Simulation summary

Task: estimate the r²SCAN+rVV10 result for a surface Al atom (bonded to 3 O, and to O of the adsorbate; 0.3 Å above the adsorbate-free surface's top heavy atom) beside intact adsorbed HCOOH on clean (0001) face of Al₂O₃ in the alpha phase (areal coverage of 0.73 per square nanometer) (remark: at best metastable, as a reacted form is lower).
Answer: shortest Al-O bond distance 1.71 Å, longest Al–O bond length 1.72 Å and Al–O(ads) bond length 1.90 Å